First-principles data

crystal  space group  case  method  remark  Δρ_⊥/ρ_0 (orbital, averaged over three axes, Bλ = 100 T·nm) [%]  Δρ_⊥/ρ_0 (orbital, averaged over three axes, Bλ = 1000 T·nm) [%]  orbital magnetoresistance with field parallel to current (average of three axes, B times mean free path = 100 T nm) [%]  orbital magnetoresistance with field parallel to current (average of three axes, B times mean free path = 1000 T nm) [%]
RhGe  Pnma  r2SCAN structure, axes b < a < c  LAK + Boltzmann transport with a constant mean free path  not checked against measurements  1.2  37  0.84  29
D022 vanadium trialuminide  -  structure optimized with r2SCAN  HSE06 + Boltzmann transport with a constant mean free path  not checked against measurements; its Fermi surface is small, so slight doping could change this greatly  3.4  120  0.77  14
Tl2PdSe2  Pbam, No. 55  r2SCAN-relaxed structure, c < a < b  r²SCAN + SOC + Boltzmann transport with a constant mean free path  not checked against measurements; without dispersion, so weakly bound layers or chains may lie too far apart; its Fermi surface is small, so slight doping could change this greatly; it has a gap, or nearly one, in some functional, so may be no metal  3.4  200  0.18  1.9
LuPdGa  Pnma  r2SCAN structure, axes b < a < c  HSE06 + Boltzmann transport with a constant mean free path  not checked against measurements  2.3  50  1.1  19
niobium triselenide  P2_1/m, No. 11  relaxed using the r2SCAN functional, b the shortest axis and c the longest  PBEsol + Boltzmann transport with a constant mean free path  not checked against measurements; without dispersion, so weakly bound layers or chains may lie too far apart  2.9  160  1.2  25
LaRhSn  P-62m, No. 189  structure optimized with r2SCAN  r²SCAN + Boltzmann transport with a constant mean free path  not checked against measurements  2.8  62  1.5  30
hexagonal dinickel phosphide  -  structure optimized with r2SCAN  r²SCAN + Boltzmann transport with a constant mean free path  not checked against measurements  1.8  50  0.88  20
V2GeC  P6_3/mmc, No. 194  structure optimized with r2SCAN  PBEsol + Boltzmann transport with a constant mean free path  not checked against measurements  0.67  31  0.18  5.4
YNi2P2  I4/mmm, No. 139  structure optimized with r2SCAN  LAK + Boltzmann transport with a constant mean free path  not checked against measurements  0.59  17  0.45  13
La3Os  Pnma  r2SCAN structure, axes c < a < b  LAK + Boltzmann transport with a constant mean free path  not checked against measurements  7.1  140  3.7  43
LiPtGa2  Fm-3m, No. 225  structure optimized with r2SCAN  r²SCAN + Boltzmann transport with a constant mean free path  not checked against measurements  0.96  23  0.90  21
Y2Al  Pnma, No. 62  relaxed using the r2SCAN functional, b the shortest axis and c the longest  r²SCAN + SOC + Boltzmann transport with a constant mean free path  not checked against measurements  2.0  46  0.55  7.3
ZrRhSn  P-62c, No. 190  structure optimized with r2SCAN  HSE06 + Boltzmann transport with a constant mean free path  not checked against measurements  1.0  45  0.63  29
HfRhGe  P-62m, No. 189  structure optimized with r2SCAN  PBEsol + Boltzmann transport with a constant mean free path  not checked against measurements  1.5  56  0.73  18
LuRhSn  P-62m, No. 189  structure optimized with r2SCAN  PBEsol + Boltzmann transport with a constant mean free path  not checked against measurements  1.3  30  0.52  10
Nb3S4  P6_3/m, No. 176  structure optimized with r2SCAN  LAK + Boltzmann transport with a constant mean free path  not checked against measurements  1.9  77  0.99  31
CaZn2Si2  I4/mmm, No. 139  structure optimized with r2SCAN  HSE06 + Boltzmann transport with a constant mean free path  not checked against measurements  3.3  77  1.7  23
LuHCl  R-3m, No. 166  structure optimized with r2SCAN  HSE06 + Boltzmann transport with a constant mean free path  not checked against measurements; without dispersion, so weakly bound layers or chains may lie too far apart  1.0  68  0.13  2.1
ZrRhP  Pnma, No. 62  relaxed using the r2SCAN functional, b the shortest axis and c the longest  HSE06 + Boltzmann transport with a constant mean free path  not checked against measurements; its Fermi surface is small, so slight doping could change this greatly; this method found a gap on its coarse mesh, which may be false  9.4  370  1.3  13
HfNiP  Pnma, No. 62  relaxed using the r2SCAN functional, b the shortest axis and c the longest  LAK + Boltzmann transport with a constant mean free path  not checked against measurements  2.2  51  1.3  27
rock-salt yttrium monoselenide  Fm-3m, No. 225  structure optimized with r2SCAN  r²SCAN + Boltzmann transport with a constant mean free path  not checked against measurements; the lattice has imaginary phonons at 295 K in one or more functionals  0.69  12  0.33  2.8
CaZn2Al2  I4/mmm  r2SCAN structure  PBEsol + Boltzmann transport with a constant mean free path  not checked against measurements  1.4  34  0.75  13
TiPdGe  P-62m  r2SCAN structure  PBEsol + Boltzmann transport with a constant mean free path  not checked against measurements  2.0  74  0.70  14
CaPtGa  Pnma  r2SCAN structure, axes b < a < c  r²SCAN + SOC + Boltzmann transport with a constant mean free path  not checked against measurements  3.3  74  1.2  26
TaPt2  Cmcm, No. 63  r2SCAN-relaxed structure, c < b < a  r²SCAN + Boltzmann transport with a constant mean free path  not checked against measurements  0.52  25  0.27  9.0
La3Ir2  R-3, No. 148  structure optimized with r2SCAN  r²SCAN + Boltzmann transport with a constant mean free path  not checked against measurements; the structure isn't fully relaxed  5.9  120  3.8  65
D022 TaNi3  -  structure optimized with r2SCAN  r²SCAN + SOC + Boltzmann transport with a constant mean free path  not checked against measurements  0.17  12  0.16  11
Cu3Al  Pmmn  r2SCAN structure, axes a < c < b  PBEsol + Boltzmann transport with a constant mean free path  not checked against measurements  1.9  38  0.86  16
Y2B3C2  Cmmm, No. 65  relaxed using the r2SCAN functional, a the shortest axis and b the longest  r²SCAN + Boltzmann transport with a constant mean free path  not checked against measurements  0.92  32  0.49  11
Cu2Mo3Se4  P-1, No. 2  r²SCAN geometry, a < b < c setting  r²SCAN + Boltzmann transport with a constant mean free path  not checked against measurements  2.3  63  1.4  30
Ba5Al5Pb  P-6m2, No. 187  structure optimized with r2SCAN  HSE06 + Boltzmann transport with a constant mean free path  not checked against measurements  1.1  28  0.18  2.9
Lu4C7  P2_1/c, No. 14  relaxed using the r2SCAN functional, a the shortest axis and b the longest  LAK + Boltzmann transport with a constant mean free path  not checked against measurements; its Fermi surface is small, so slight doping could change this greatly; it has a gap, or nearly one, in some functional, so may be no metal  3.6  200  0.46  2.5